Simulation summary

When a (100) slab of ferroselite (FeSe2) (film thickness 21.2 Å) is calculated with r²SCAN, the E_surf is 1.73 J/m2.
We ran PBE on a (100) slab of monoclinic WGeSi [#12] (film thickness 12.4 Å) (remark: doubtful: it includes the strain energy of another functional's geometry) and found that its E_surf is 1.90 J/m2.
We ran PET-OMat-S (machine-learned potential) on a (100) slab of orthorhombic zirconium nickel germanide (ZrNiGe2) [#31] (film thickness 3.9 Å) and found that its E_surf is 1.14 J/m2.
We ran r²SCAN on a (110) slab of rock salt ScS (film thickness 9.1 Å) and found that its E_surf is 1.14 J/m2.
When a (001) slab of insizwaite (PtBi2) (film thickness 6.7 Å) is calculated with RPBE (remark: doubtful: it includes the strain energy of another functional's geometry), the E_surf is 0.58 J/m2.
When a (11-20) slab of trigonal ordered Mg0.5Cd0.5Te [#156] (film thickness 9.2 Å) is calculated with LDA (remark: doubtful: it includes the strain energy of another functional's geometry), the E_surf is 0.35 J/m2.
We ran PET-OMat-S (machine-learned potential) on a (100) slab of rutile-type IrO2 (film thickness 11.4 Å) and found that its E_surf is 1.83 J/m2.
When a (001) slab of TiO2(B) (film thickness 12.7 Å) is calculated with PBE, the E_surf is 0.39 J/m2. In the lab, TiO2 (rutile, P42/mnm) shows a mean surface energy of 2.2 J/m² (calorimetry).
When a (10-10) slab of hexagonal tantalum nitride (TaN) [#189] (film thickness 15.1 Å) is calculated with AM05 (remark: doubtful: it includes the strain energy of another functional's geometry), the E_surf is 3.76 J/m2.
We ran PBEsol on a (100) slab of monoclinic magnesium zinc oxide (MgZn5O6) [#5] (film thickness 9.7 Å) and found that its E_surf is 1.06 J/m2.
We ran EAM (force field) on a (100) slab of orthorhombic W5Mo2 intermetallic [#69] (film thickness 7.9 Å) and found that its E_surf is 2.84 J/m2.
We ran RPBE on the (11-20) surface of A-type Y2O3 [P-3m1] (3.6 Å film) and found that its E_surf is 1.05 J/m2. In experiments on Y2O3 (cubic, Ia-3), the mean surface energy is 1.66 J/m² (surface enthalpy).